Formula, Space group, System, Theory, Result
Ca3AuN, Pm-3m, -, HSE06, D(E) averaged from about 0.2 eV below to about 0.2 eV above EF 0.438 states/eV per atom
C40 vanadium disilicide, -, +1.5% [11-20]/[1-100] shear strain, LDA, D(E) averaged from about 0.2 eV below to about 0.2 eV above EF 0.585 states/eV per atom; strain energy per atom 1.459 meV/atom; shear stress σs 2.544 GPa
orthorhombic Pb3Si2C3, Fmm2, -, TM, D(E) averaged from about 0.2 eV below to about 0.2 eV above EF 0.479 states/eV per atom
hexagonal ScCd2, P6/mmm, -, PBEsol, D(E) averaged from about 0.2 eV below to about 0.2 eV above EF 0.773 states/eV per atom; mean magnitude of the group velocity on the Fermi surface 4.739 10⁵ m/s; G_Hill 38.95 GPa; Hill-averaged Young's modulus 99.19 GPa; single-crystal elastic constant C11 150.7 GPa; single-crystal elastic constant C12 55.05 GPa
PdTeSe, Pmn21, -, optB86b-vdW, D(E) averaged from about 0.2 eV below to about 0.2 eV above EF 0.533 states/eV per atom; relative total energy (P3m1 phase taken as zero) 58.22 meV/atom
HfTiAg2, P4mm, -, LDA, D(E) averaged from about 0.2 eV below to about 0.2 eV above EF 0.548 states/eV per atom; mean magnitude of the group velocity on the Fermi surface 4.458 10⁵ m/s
hexagonal dimanganese nitride (Mn2N), P63/mmc, pressurized to 2 GPa, HISS, D(E) averaged from about 0.2 eV below to about 0.2 eV above EF 0.303 states/eV per atom
CdZn4O5, I4/mmm, -, PBEsol, D(E) averaged from about 0.2 eV below to about 0.2 eV above EF 0.018 states/eV per atom; G_Hill 59.70 GPa; Hill-averaged Young's modulus 160.3 GPa; single-crystal elastic constant C11 252.5 GPa; single-crystal elastic constant C12 114.5 GPa; single-crystal elastic constant C13 137.6 GPa
orthorhombic TaNbCo, Fmmm, -, HSE12s+SOC, D(E) averaged from about 0.2 eV below to about 0.2 eV above EF 0.582 states/eV per atom
γ-titanium aluminide, P4/mmm, -, LDA, D(E) averaged from about 0.2 eV below to about 0.2 eV above EF 0.922 states/eV per atom; mean magnitude of the group velocity on the Fermi surface 3.627 10⁵ m/s
tetragonal TiZn2Ge, P4/mmm, in the unit cell of HfZn2Ge, r2SCAN+SOC, D(E) averaged from about 0.2 eV below to about 0.2 eV above EF 0.357 states/eV per atom; mean magnitude of the group velocity on the Fermi surface 5.859 10⁵ m/s
orthorhombic TaRuSi, Cmcm, in the unit cell of TaCoSi, BLYP, D(E) averaged from about 0.2 eV below to about 0.2 eV above EF 0.753 states/eV per atom
Pb5Sb2OTe, P4/mmm, -, PBEsol, D(E) averaged from about 0.2 eV below to about 0.2 eV above EF 0.178 states/eV per atom; G_Hill 20.51 GPa; Hill-averaged Young's modulus 54.26 GPa; single-crystal elastic constant C11 93.35 GPa; single-crystal elastic constant C12 32.59 GPa; single-crystal elastic constant C13 23.61 GPa
Ba2AuSi, R3m, -, r2SCAN+SOC, D(E) averaged from about 0.2 eV below to about 0.2 eV above EF 0.657 states/eV per atom; mean magnitude of the group velocity on the Fermi surface 3.460 10⁵ m/s
HfMnRu2, P4/mmm, -, r2SCAN-L, D(E) averaged from about 0.2 eV below to about 0.2 eV above EF 0.502 states/eV per atom; mean magnitude of the group velocity on the Fermi surface 4.380 10⁵ m/s; spin polarization ratio near the Fermi energy 56.59 %; largest single-site spin moment (m_max) 3.457 μ_B
rhombohedral Ti2GaN, R-3m, +1.5% [1-100]/[0001] shear strain, LDA, D(E) averaged from about 0.2 eV below to about 0.2 eV above EF 0.406 states/eV per atom; mean magnitude of the group velocity on the Fermi surface 3.376 10⁵ m/s; strain energy per atom 0.971 meV/atom; shear stress σs 1.686 GPa